DFT results

* ZnNiGe2O6 in C2/c: r²SCAN+U mean atomic volume 11.0 Å³ per atom
* CoRbS₂ in C2/c, no. 15: DFT (r2SCAN) mean atomic volume 26.2 Å³ per atom
* AuCsCl₂F in I4/mmm, no. 139: DFT-PBE mean atomic volume 29.0 Å³ per atom
* CsLiN₆ in P4/m, no. 83: DFT (r2SCAN) mean atomic volume 19.1 Å³ per atom
* Pt₂CoMn in P4/mmm, no. 123: r²SCAN+rVV10 mean atomic volume 13.9 Å³ per atom
* Cu₂TiSc in Fm3̄m, no. 225: DFT (r2SCAN) mean atomic volume 15.7 Å³ per atom
* Ir₂Sn₃Te₃ in R3̄, no. 148: DFT (r2SCAN) mean atomic volume 26.1 Å³ per atom
* TaV2ReB8 in P6/mmm: DFT (r2SCAN) mean atomic volume 8.3 Å³ per atom